Computed values

PBE run on HgZnSe2 (R3m), (11-20) surface, 6.3 Å film finished: ionization energy = 5.57 eV
PBEsol run on NiCoSi2(100) surface (P21), 8.8 Å film finished: density of states within about 0.2 eV of the Fermi level = 0.561 states/eV per atom